Within HSE06 + SOC, AgAl2CuTe4 (space group I-42m) is found to have a undoped Seebeck coefficient (900 K) of -377 μV/K. Within r²SCAN + SOC, CdTe2Zn (space group I-42d) is found to have a undoped Seebeck coefficient (a, 900 K) of -441 μV/K and a undoped Seebeck coefficient (c, 900 K) of -435 μV/K. Within HSE06 + SOC, BiInS2 (space group C2/m) is found to have a undoped Seebeck coefficient (300 K) of 15 μV/K, a undoped Seebeck coefficient (600 K) of 26 μV/K and a undoped Seebeck coefficient (900 K) of 23 μV/K. CoFeGaTi (space group F-43m) was studied in r²SCAN + SOC (remark: The undoped crystal's own electrons and holes change the coefficient by 10 μV/K or more up to 10¹⁹ per cm³ at 300 K, up to 10²⁰ at 600 K and up to 10²⁰ at 900 K, and the second set's often at heavier doping and lower temperature too. Those values hang on the gap, and on giving electrons and holes the same relaxation time. HSE06 gives these bands a gap of 1.01 eV), where its undoped Seebeck coefficient (300 K) equals 39 μV/K, its undoped Seebeck coefficient (600 K) equals 29 μV/K and its undoped Seebeck coefficient (900 K) equals 25 μV/K. S2TlY (space group R-3m) was studied in r²SCAN + SOC, where its undoped Seebeck coefficient (900 K) equals 396 μV/K. H3Ho (space group P-3c1) was studied in hybrid DFT (HSE06), where its undoped Seebeck coefficient (a, 300 K) equals 19 μV/K, its undoped Seebeck coefficient (a, 600 K) equals 13 μV/K, its undoped Seebeck coefficient (a, 900 K) equals 11 μV/K, its undoped Seebeck coefficient (c, 300 K) equals 77 μV/K, its undoped Seebeck coefficient (c, 600 K) equals 54 μV/K and its undoped Seebeck coefficient (c, 900 K) equals 45 μV/K. InPbRh3S2 (space group R-3m) was studied in r²SCAN + SOC (remark: The undoped crystal's own electrons and holes change the coefficient by 10 μV/K or more up to 10²¹ per cm³ at 300 K, up to 10²¹ at 600 K and up to 10²¹ at 900 K, and the second set's often at heavier doping and lower temperature too. Those values, of which some even have their sign reversed, hang on the overlap, and on giving electrons and holes the same relaxation time. r2SCAN can close a real gap. HSE06 gives these bands no gap), where its undoped Seebeck coefficient (a, 300 K) equals -24 μV/K, its undoped Seebeck coefficient (a, 600 K) equals -28 μV/K, its undoped Seebeck coefficient (a, 900 K) equals -24 μV/K, its undoped Seebeck coefficient (c, 300 K) equals 25 μV/K, its undoped Seebeck coefficient (c, 600 K) equals 53 μV/K and its undoped Seebeck coefficient (c, 900 K) equals 72 μV/K. Within HSE06 + SOC, La2O5Se2Ti2 (space group C2/m) is found to have a undoped Seebeck coefficient (900 K) of 274 μV/K.